At the HSE06 on r2SCAN geometries level, an O atom (bonded to 3 In and 1 Zn; 3.97 Å from the defect) at interstitial H (charge -1; as H on metal; nearest metals Ga at 1.7 Å, In at 1.9 Å, Zn at 2.8 Å, Zn at 2.9 Å and Zn at 3.2 Å) in amorphous multicomponent oxide with In, Ga and Zn cations in a mole ratio of 1:1:2 (remark: such values missed their lab check; a learned potential made the glass; usually not the lowest form at this charge) shows a quadrupole coupling C_Q of ¹⁷O of -1.93 MHz. According to r2SCAN ΔSCF on r2SCAN+rVV10 geometries, an I atom (in I3Ti; bonded to Ti, and to Co and Si of the surface) of reacted TiI4 (split into I3Ti (on Co and Si) and I (on Co and Si)) on bare CoSi2(111), ending in a Si-Co-Si trilayer (coverage 0.91 per nm²) (remark: not checked against measurements; other products may be lower) has a core-level I 3d5/2 binding-energy shift (relative to I bonded to Ti in gaseous titanium tetraiodide, after adding the adsorbate-free surface's work function) of -1.28 eV, an initial-state part of the I 3d5/2 shift (relative to I bonded to Ti in gaseous titanium tetraiodide, after adding the adsorbate-free surface's work function) of 1.02 eV and a final-state (screening) part of the I 3d5/2 shift (relative to I bonded to Ti in gaseous titanium tetraiodide, after adding the adsorbate-free surface's work function) of -2.30 eV. At the ωB97M-V/SMD//B3LYP-D4 level, water-induced Si–Ge bond scission in aqueous Si(OH)2F-GeH3 (a molecular model of SiGe) (in neat water with 3 additional explicit waters, associative route) (remark: this method missed its lab check; the change with temperature is unreliable; ωB97M-V's barriers for Ge and SiGe are far above those from measured etch rates) shows a Gibbs energy barrier at 80 °C (largest rise from the reactants or any minimum reached first) of 80.6 kJ/mol, a log10 of the Eyring rate per bond in s⁻¹ (80 °C, in pure water) of 0.9, a Gibbs energy barrier at 160 °C (largest rise from the reactants or any minimum reached first) of 94.9 kJ/mol and a log10 of the Eyring rate per bond in s⁻¹ (160 °C, in pure water) of 1.5. At the rev-vdW-DF2 level, the band of the Si-O stretch of OH bonded to Si (mixed with the bend of OH bonded to Si; motion of the slab's own bonds; the lower in wavenumber of 2 such; one mode per cell) at the reacting site before the step O-HfCl3* + Me2NNH2 → O-HfCl2(NHNMe2)* + HCl (earlier: HfCl4 binds at O-H and loses Cl as HCl) on hydroxylated α-cristobalite SiO2(101) (single silanols, 4.9 OH/nm²) (lateral cell size 1.6 nm²) (remark: not checked against measurements) shows an infrared intensity (per cell, field normal to the surface) of 0.9 km/mol. At the DFT-HSE06 level, the hydrogen interstitial next to a boron substitutional on silicon (H_i–B_Si) in zircon-type hafnium silicate (charge +1, spin 1/2, about C1 symmetry, nucleus: O with 1 B at 1.55 Å and 2 Hf at 2.33 to 2.46 Å, with the most spin) shows an isotropic ¹⁷O hyperfine coupling a of -55.4 MHz, an axial ¹⁷O hyperfine coupling b (A∥ = a + 2b) of -127 MHz, a quadrupole coupling eQVzz/h of ¹⁷O of -13.1 MHz, a field-gradient asymmetry η of 0.56, a net spin on the atom (in its Voronoi cell) of 0.843 electrons and a net s spin on the atom (in its PAW sphere) of 0.013 electrons. At the DFT-r2SCAN level, CoAl in Pm-3m (under a constant hydrostatic pressure of 4 GPa, in tension along [100], other stresses relaxed, stress and strain counted from the hydrostatic state) (remark: run without spin, though a magnetic state lies lower at the highest stress) shows a true tensile stress (at 1% tensile strain) of 2.81 GPa, a true tensile stress (at 2.5% tensile strain) of 6.20 GPa, a true tensile stress (at 5% tensile strain) of 10.7 GPa, a true tensile stress (at 7.5% tensile strain) of 14.1 GPa, a true tensile stress (at 10% tensile strain) of 16.9 GPa and a true tensile stress (at 12.5% tensile strain) of 19.3 GPa. According to r2SCAN+rVV10, one Kr atom in amorphous MgSiO3 (at one cell's lowest site, centred 2.61 Å from the nearest atom of the undisturbed glass, closest contact Kr to Mg 2.64 Å, at rest) (remark: a learned potential made the glass; bonds of the glass change) has a harmonic wavenumber of the guest with the glass held still (highest mode) of 160 cm-1, a harmonic wavenumber of the guest with the glass held still (2nd highest mode) of 120 cm-1 and a harmonic wavenumber of the guest with the glass held still (3rd highest mode) of 100 cm-1. At the PBEsol on rescaled r2SCAN geometries level, a free-standing 1.91 nm thick (10-10) film of Re in P63/mmc (16 atomic layers, both faces Re-terminated and cut 0.80 Å above the next layer, 300 K, current along [0001]) (remark: not checked against measurements) shows a ballistic conductance per width of 26.4 G₀/nm, a ballistic conductance per cross-sectional area of 1.07 ×10¹⁵ S/m², a ratio to the bulk's ballistic conductance per area of 0.700 and a ratio to the bulk's conductivity (at the same constant relaxation time) of 0.484. According to HISS, a silicon substitutional on hafnium next to a niobium substitutional on hafnium (SiHf–NbHf) in monoclinic hafnium oxide (total spin moment of 2 μB in the -1 charge state and 1 μB in the -2 charge state, with a metastable structure in the -1 charge state) (remark: may be a broken-symmetry spin state; this method missed its lab check) has a transition level above valence band (-1/-2) of 4.95 eV and a transition level below conduction band (-1/-2) of 1.62 eV. At the PBEsol ΔSCF on HSE06 geometries level, a Si atom (bonded to 4 O at 1.57 to 1.79 Å; 2.8 Å from the defect's centre; 5.0 Å into the amorphous SiO2 from the interface at the C face (000-1) of 4H-SiC) at an O vacancy (charge +2; 2.3 Å into the amorphous SiO2 from the interface at the C face (000-1) of 4H-SiC) in a stack of nitrided SiO2 on the polar faces of 4H-SiC (remark: atoms' shifts narrowly missed their lab check; one small model of the interface; the frozen core made Si's shifts 12% too large in test molecules; not converged with the cell's size) shows a core-level Si 2p binding-energy shift (relative to the same atom without the defect) of 1.90 eV and an initial-state part of the Si 2p shift (relative to the same atom without the defect) of 1.85 eV. At the BEEF-vdW + harmonic transition-state theory on rescaled rev-vdW-DF2 geometries and vibrations level, outward diffusion of C at the Si/Ti-terminated TiSi(210) surface (axes b < c < a, 1.0 C atoms/nm², from its most stable site up to 2.15 Å deep to that on the surface) (remark: not checked against measurements; a host atom moved far off its site) shows a log10 of the rate constant in s⁻¹ (200 °C) of 3.3, a log10 of the rate constant in s⁻¹ (300 °C) of 5.0 and a log10 of the rate constant in s⁻¹ (400 °C) of 6.1. At the HSE06 on r2SCAN geometries level, an O atom (bonded to 3 In; 3.54 Å from the defect) at interstitial H (charge +1; as a hydroxyl; nearest metals In at 2.6 Å, In at 2.6 Å, In at 2.9 Å, In at 3.4 Å and In at 3.5 Å) in amorphous In-Zn oxide (In:Zn = 2:1) (remark: such values missed their lab check; a learned potential made the glass) shows a quadrupole coupling C_Q of ¹⁷O of -3.04 MHz. According to RPBE//rev-vdW-DF2, CH3CHOH adsorbed on Mo(110) precovered with 8.9 Cl per nm² (1.12 nm² cell) (remark: the same calculation in rev-vdW-DF2 missed its lab check on clean surfaces; the layer rearranges into a higher form than its reference, and a lower one may exist; an adsorbed state may be short-lived) has a formation energy (against CH4(g), H2O(g) and H2(g)) of 4.59 eV and a change in adsorption energy from the clean surface (positive if weaker) of 2.45 eV. According to DD-PBE0 + transition-state theory with r2SCAN prefactors, V_O defect in amorphous In-Ga oxide, In/Ga = 1/5 (simulation cell of 180 atoms, sample ID 6) (remark: a learned potential made the glass; not checked against measurements; corrected for the glass's own relaxation) has a log10 of the diffusivity's Arrhenius prefactor in cm²/s (charge +2, 100 to 400 °C) of -0.7. According to DFT-r2SCAN, an O atom (bonded to 4 Zn; to 1 In and 3 Zn without the defect; 2.65 Å from the defect) at an O vacancy holding one H (charge -1; as H on metal; the missing O was bonded to 4 Zn; nearest metals Zn at 1.7 Å, Zn at 1.8 Å, Zn at 2.3 Å, Zn at 3.2 Å and Zn at 3.4 Å) in amorphous In-Zn mixed oxide with a molar In-to-Zn ratio of 1:2 (remark: not checked against measurements; a learned potential made the glass; it may ionize in a larger cell; metals trap two of the electrons, and in HSE06 such forms are almost never as stable as charge +1; includes a lasting rearrangement of the glass; without the cell's charged background, about 0.2 eV higher per unit of positive charge; with the core hole its sign may differ) has an initial-state O 1s binding-energy shift (relative to its element's mean in the defect-free film) of 0.17 eV and an initial-state O 1s binding-energy shift (relative to the same atom without the defect) of 0.13 eV. At the DFT-r2SCAN level, nitrogen vacancy (V_N) in the vicinity of the HfO2/GaN(0001) interface (0.9 Å into GaN from interface 2, N-polarity (000-1) face of GaN touching HfO2, 3 bonds to Ga and 1 to Hf) (remark: one site in one model; a metastable level in HSE06; the same calculation in HSE06 missed its lab check) shows a transition level above valence band of GaN (+1/0) of 2.18 eV and a transition level above valence band of GaN (0/-1) of 2.08 eV.